Calculated properties

Calculations on HfB2 (P6/mmm) (AlB2-type structure, in shear on (0001) along [1-100], other stresses relaxed) with r2SCAN meta-GGA (remark: past the first instability in r2SCAN) yield a shortest Hf–B bond length at peak stress among bonds present in the unstrained crystal of 2.34 angstrom, a maximum Hf–B bond length at peak stress (bonds as defined in the unstrained crystal) of 2.96 angstrom, a d_min(B–B) at peak stress (neighbor pairs of the unstrained lattice) of 1.79 angstrom and a max. B-B interatomic distance at max. stress (zero-strain neighbor list) of 1.81 angstrom.